Calculated properties

rVV10 run on ThCaBr6 (space group C2/m) finished: theoretical E_g = 3.55 eV
DFT (PBEsol) run on GaCo2LiSe4 (space group I-42m) finished: total magnetic moment per atom = 0.00 μB/atom